crystal  system  functional  remark  Ga 1s BE shift (initial state only) vs. mean Ga BE of the defect-free film [eV]  initial-state Ga 1s core-level binding energy shift relative to the same atom in the defect-free structure [eV]
InGaZnO₄ with an amorphous structure  Ga atom (bonded to 4 O; 2.85 Å from the defect) at an O vacancy holding one H (charge +1; as H on metal; the missing O was bonded to 2 Ga and 1 Zn; nearest metals Ga at 1.8 Å, Zn at 2.0 Å, Ga at 2.8 Å, Zn at 3.2 Å and In at 3.3 Å)  r²SCAN  not checked against measurements; a learned potential made the glass; without the cell's charged background, about 0.2 eV higher per unit of positive charge; with the core hole its sign may differ  -0.06  -0.16